DFT results

compound  symmetry  system  functional  remark  result  lab value
TiNb3  Fm-3m  -  TPSS  -  density of states within about 0.2 eV of the Fermi level 1.766 states/eV per atom; mean Fermi velocity 4.103 10⁵ m/s  -
Sc4SbAs3  Pm-3m  -  PBEsol  -  energy of formation -1.25 eV per atom  -
Ca2BiSb2  Immm  -  PBEsol  -  energy of formation -0.73 eV per atom  -
NbCu2  I4/mmm  -  r2SCAN+SOC  -  energy of formation 0.07 eV per atom  -
BaPtTe  I41md  -  PET-OMat-S (machine-learned potential)  -  energy of formation -1.12 eV per atom  -
GaAlAsBi  R3m  -  PET-OMat-S (machine-learned potential)  -  shear modulus (Hill average) 25.45 GPa; Young's modulus (Hill average) 64.53 GPa; elastic constant C11 81.41 GPa; elastic constant C12 28.76 GPa; elastic constant C13 26.43 GPa; elastic constant C33 90.97 GPa  -
Ga2AlBP4  R3m  -  r²SCAN  doubtful  mean electronic relative permittivity 9.082; long-wavelength refractive index (mean over directions) 3.014  -
CaCuAg  Imma  -  vdW-DF3-opt1  doubtful: it includes the strain energy of another functional's geometry  energy of formation -0.19 eV per atom  -
MgScIrCu  F-43m  -  PBEsol  without LO-TO splitting  top optical phonon 303 cm⁻¹  -
K4Na2AsSb  P-6m2  -  GAM  -  volume 37.9 Å³ per atom  -
SrZrPd2  P4/mmm  -0.5% biaxial strain in the (001) plane  r²SCAN  doubtful: the k-mesh, or the interpolation on it, may be too coarse; without LO-TO splitting  top optical phonon 178 cm⁻¹  -
BaSrScSbO6  F-43m  -  MACE-MPA-0 (machine-learned potential)  -  energy of formation -2.83 eV per atom  -
MgLaPt  P4/nmm  -  r²SCAN  -  energy of formation -0.92 eV per atom  -
PtNiGeSi  Pmc21  -  HSE06  -  density of states within about 0.2 eV of the Fermi level 0.172 states/eV per atom  -
HfZr2Pt3Ga3  Amm2  -  HSE06  -  energy of formation -1.14 eV per atom  -
KNaZr2O6  Cm  -  r2SCAN+D3(BJ)  doubtful  hole mass (harmonic mean over directions) 6.104 m_e  -
Ti2Au  I4/mmm  -  LDA  without LO-TO splitting  top optical phonon 314 cm⁻¹  -
molybdenum monoarsenide  P-6m2  -1% uniaxial strain along [0001]  optB86b-vdW  -  resistivity times mean free path, ρλ (in the basal plane) 13.77 10⁻¹⁶ Ω m²; resistivity times mean free path, ρλ (along c) 10.36 10⁻¹⁶ Ω m²; energy relative to the unstrained cell 1.404 meV/atom; uniaxial stress, positive in tension -2.907 GPa  -
CsKIn2Pb2  P4mm  -  LDA  without LO-TO splitting  top optical phonon 132 cm⁻¹  -
VRuTaO6  P42nm  -  AM05  -  largest spin moment on one atom 0.002 μB  -
Co3Ni  Pm-3m  at 3 GPa  PBEsol  without LO-TO splitting  top optical phonon 268 cm⁻¹  -
CaLaRu4P4  Cmmm  -  r²SCAN  -  density 6.800 g/cm³; mean distance to the nearest neighbour 2.496 Å; lattice constant a 5.702 Å; lattice constant b 10.63 Å; lattice constant c 5.699 Å; mean distance from Ca to its 16 nearest neighbours 3.280 Å  -
Sc3AlN4  Cmmm  -  LDA  -  volume 10.2 Å³ per atom  -
TiRhSi  P63/mmc  -  LDA  -  density of states within about 0.2 eV of the Fermi level 0.682 states/eV per atom  -
Ag2CdVS2Te2  Fmm2  -  PBEsol+SOC  -  net moment 0.13 μB per atom  -
CsBrF2  C2/m  -  PBEsol+D3  -  highest zone-centre vibration of the computed cell 457.6 cm⁻¹  -
ZrSiNbN3  P3m1  -  HSE06  -  theoretical band gap 0.00 eV  -
InGa3AlN5  R3m  -  PBEsol  -  theoretical band gap 0.76 eV  -
rhombohedral graphite (carbon)  R-3m  +2% uniaxial strain along [11-20]  GFN1-xTB (tight binding)  without LO-TO splitting  top optical phonon 1468 cm⁻¹  unstrained C (diamond, Fd-3m): highest zone-centre phonon = 1332 cm⁻¹ (single crystal, T2g, Raman)
K4PtP2S8  P-1  -  r2SCAN+rVV10  -  theoretical smallest direct gap 2.297 eV  -
Sr2Mg2CdAgSn4  C222  -  r²SCAN  -  density of states within about 0.4 eV of the Fermi level 0.232 states/eV per atom; shear modulus (Hill average) 24.11 GPa; Young's modulus (Hill average) 61.69 GPa; highest zone-centre vibration of the computed cell 231.9 cm⁻¹; energy of mixing from SrMgAgSn2 and SrMgCdSn2 in the I-4m2 structure -8.220 meV/atom; Poisson's ratio (Hill average) 0.279  -
La6Sb2Se3S  C2  -  HSE06  -  density of states within about 0.4 eV of the Fermi level 0.409 states/eV per atom  -